DFT results

Q: What does r²SCAN give for oxygen vacancy (V_O) close to the interface between amorphous HfO2 and amorphous Al2O3 (0.9 Å into the amorphous HfO2 from interface 1, total charge +2, reaction: H in the O vacancy + H on a nearby anion → the vacancy + H2) (remark: one path at one site in one model; may include a change elsewhere in the stack; the products have a lower arrangement; not checked against measurements)?
A: The reverse activation energy is 0.43 eV and the ΔE_rxn is 0.67 eV.

Q: What does ωB97M-V//r2SCAN+rVV10 give for the etch step SF4(g) → F (on 2 Sr) + F (on 3 Sr and 1 Ti) + SF2 (on 2 O and 2 Sr) (SF4 breaking its S-F bond) on clean SrO-terminated (001) surface of tetragonal SrTiO3 (cell area 1.21 nm²) (remark: not checked against measurements; the path starts from an adduct; the saddle covers only a later part of the step; the saddle covers only part of the step)?
A: The reverse activation energy is 2.11 eV.

Q: What does r2SCAN+rVV10 give for the etch step F2(g) → 2 F (together on a further Si), with the surface's Si-Si and Si-H parted (the first reaction of F2 near the Si-Si dimer bond of (*Si)2(*SiH)SiF) on Si(100) 2×1 with both atoms of every dimer bearing one H (cell area 1.18 nm²) (remark: this method missed its lab check on barriers; another bond may react more easily; other bonds change too; the saddle may be that of another motion)?
A: The reverse activation energy is 7.39 eV.

Task: estimate the RPBE result for a near-interface N dangling bond back-bonded to two Si for Si3N4 on polar GaN faces (5.5 Å into the amorphous Si3N4 from interface 1, the Ga face, (0001), of GaN against Si3N4, total charge 0, reaction: N• + H2 → N-H + H) (remark: one path at one site in one model; the released atom ends up bonded, not free; not checked against measurements).
Answer: reverse activation energy 1.02 eV